{"compound": "HfSnO4", "space_group": "Cmmm", "system": "neutral Sn-on-Hf antisite, 24 atoms per supercell, pure elements as reference", "method": "DFT-PBE", "remark": "doubtful", "formation energy [eV]": 5.6}
{"compound": "NaBi", "space_group": "P4/mmm", "system": "(110) surface, slab thickness = 9.6 Å", "method": "DFT-PBEsol", "workfunction [eV]": 3.1}
{"compound": "Heusler Co2MnGa", "space_group": "Fm-3m", "system": "Cd replacing Ga, 1-in-8 replacement", "method": "SevenNet-0 (machine-learned potential)", "substitution energy E_sub [eV]": 2.2}
{"compound": "RhPd", "system": "(110) film, about 8 Å thick ({100} on the underlying cubic axes), with Fe for the outermost Pd", "method": "DFT-PBEsol", "mean nearest-neighbor separation [Å]": 2.579, "vertical height h between the lowest and highest atoms [Å]": 5.638, "nearest-neighbour distance from a substitution site to the rest of the slab [Å]": 2.549}
{"compound": "FeRh", "system": "(110)-oriented film, ~10 Å thick, outermost Fe replaced by Al", "method": "DFT-PBEsol", "mean nearest-neighbor separation [Å]": 2.533, "vertical height h between the lowest and highest atoms [Å]": 8.486, "nearest-neighbour distance from a substitution site to the rest of the slab [Å]": 2.569}
{"compound": "PdAu", "space_group": "R-3m", "system": "(10-10) surface, slab thickness = 4.9 Å", "method": "DFT-PBEsol", "workfunction [eV]": 5.5}
{"compound": "PtAu", "space_group": "R-3m", "system": "(11-20) surface, slab thickness = 5.6 Å", "method": "SevenNet-0 (machine-learned potential)", "E_surf [J/m2]": 1.4}
{"compound": "rutile HfO2", "space_group": "P42/mnm", "system": "(001) surface, slab thickness = 6.4 Å", "method": "SevenNet-l3i5 (machine-learned potential)", "E_surf [J/m2]": 1.5}
{"compound": "WMoS4", "space_group": "Pmma", "system": "2D slab, 3 ML", "method": "LAK", "VBM depth below vacuum [eV]": 5.4}
{"compound": "ScYSi2O7", "space_group": "C2", "method": "DFT-PBE", "calculated width of the largest electronic gap close to EF [eV]": 4.642, "calculated electronic gap between occupied and empty levels [eV]": 4.642}
{"compound": "Co3InSnS2", "space_group": "R-3m", "system": "Al substituting for Sn, 1 in 4", "method": "DFT (LDA)", "remark": "doubtful: it includes the strain energy of another functional's geometry", "substitution energy E_sub [eV]": -0.2}
{"compound": "Cd4TeSe3", "space_group": "P-43m", "method": "PET-OMAD-S (machine-learned potential)", "bulk modulus B [GPa]": 48}